## Ag2BaGeSe4 (I222)
HSE06 hybrid DFT results
net moment: 0.00 μB/atom

## perovskite CaTcO3
HSE06 hybrid DFT results
energy of formation: -2.29 eV/atom